First-principles data

* TbAu₂Si₂ (I4/mmm), (100)-oriented surface, 6.4 Å thick layer: HSE vacuum work function 4.44 eV
* La₅Ga₄Al (P4/mmm), (101)-oriented surface, 10.9 Å thick layer: vdW-DF2 vacuum work function 3.49 eV
* Mg₂Pb₃S₃Se₂ (R3m): rVV10 theoretical band gap Eg 0.56 eV
* Pd₄Au₃ (Immm), (010)-oriented surface, 9.9 Å thick layer: r²SCAN vacuum work function 5.18 eV
* La₆PtMg₂ (P6̄2m): GGA-PBEsol mean atomic volume 30.2 Å³/atom
* RuWO₅ (Pmma), neutral V_O defect (next to 2 Ru), 28 atoms per supercell: GGA-PBEsol D(E) averaged from about 0.4 eV below to about 0.4 eV above EF 0.341 states/eV per atom
* Zr3Hf2TiPd6 (Cmmm): r²SCAN mean atomic volume 18.0 Å³/atom
* Ge₂Si₃C₅ (Imm2), neutral V_Si defect (site 1 of 3), 50 atoms per supercell: r²SCAN D(E) averaged from about 0.4 eV below to about 0.4 eV above EF 0.150 states/eV per atom
* Ca₂Pt₇GaP₃ (F222): SCAN+rVV10 D(E) averaged from about 0.4 eV below to about 0.4 eV above EF 0.321 states/eV per atom
* CrPd₂Au₆ (C2/m), (100)-oriented surface, 11.5 Å thick layer: DFT-LDA (remark: not the ground state; doubtful: it includes the strain energy of another functional's geometry) surface energy 1.77 J/m2
* Ta₃IrRh₂ (P4/mmm), neutral Rh_Ta defect (next to 8 Rh and 4 Ta), vs. pure elements, 24 atoms/cell: GGA-PBEsol E_form -0.19 eV
* Y2ZrP3 (I4/mmm): r²SCAN (remark: doubtful: the average over energy may be far from the value at the Fermi level itself, and can even change the other way) D(E) averaged from about 0.4 eV below to about 0.4 eV above EF 0.273 states/eV per atom
* Zr₄AuGe (P4/mcc): r²SCAN D(E) averaged from about 0.4 eV below to about 0.4 eV above EF 0.886 states/eV per atom
* KMo6S8 (R-3): HSE D(E) averaged from about 0.4 eV below to about 0.4 eV above EF 0.362 states/eV per atom
* GaAl₄P₄As (Cm), (010)-oriented surface, 5.8 Å thick layer: HSEsol theoretical band gap Eg 1.04 eV
* CaTlI₃ (P2₁/m), 2D sheet, 1-layer: SOGGA electron affinity 2.67 eV